{"compound": "W", "space_group": "Im-3m", "system": "free-standing (100) slab, 1.11 nm thick,, 7 atomic layers, 300 K, current along [001]", "method": "PBEsol + non-self-consistent spin-orbit coupling on rescaled r²SCAN geometries", "remark": "not checked against measurements; the relaxation wasn't fully converged; functionals differ widely on its moments", "ballistic conductance per width [G₀/nm]": 9.55, "ballistic conductance per cross-sectional area [×10¹⁵ S/m²]": 0.670, "ratio to the bulk's ballistic conductance per area": 0.752, "ratio to the bulk's conductivity (at the same constant relaxation time)": 0.341}
{"compound": "gas-phase reaction Si(NHtBu)(OMe)3 → Si(OMe)3 + NHtBu", "method": "r²SCAN-D4//PBE0-D3(BJ)", "remark": "not checked against measurements", "bond dissociation enthalpy at 298 K [kJ/mol]": 424.9}
{"compound": "the reaction N2H4* → 2 NH2* on Ru(0001) precovered with 0.6 cymene per nm²", "system": "1.59 nm² cell, cymene: p-cymene", "method": "harmonic transition-state theory on RPBE//rev-vdW-DF2", "log10 of the forward rate constant in s⁻¹ (200 °C)": 10.4, "log10 of the forward rate constant in s⁻¹ (300 °C)": 10.9, "log10 of the forward rate constant in s⁻¹ (400 °C)": 11.2, "log10 of the backward rate constant in s⁻¹ (300 °C, per site at unit coverages)": -5.0}
{"compound": "hydroxylated α-cristobalite SiO2(101) with 4.9 single silanols per nm²", "system": "reaction O-SiMe3* + SiH2Cl2 → O-SiH2Cl* + SiMe3Cl (inhibitor's displacement; following O-H* + SiMe3(NMe2) → O-SiMe3* + HNMe2; the grafted Si is bonded to one O of the surface), 1.63 nm² cell", "method": "transition-state theory on rev-vdW-DF2//r²SCAN+rVV10", "remark": "not checked against measurements", "log10 of the rate constant of crossing the barrier in s⁻¹ (from the adsorbed state, 300 °C)": -8.5, "log10 of the rate constant of crossing the barrier in s⁻¹ (from the adsorbed state, 400 °C)": -5.7}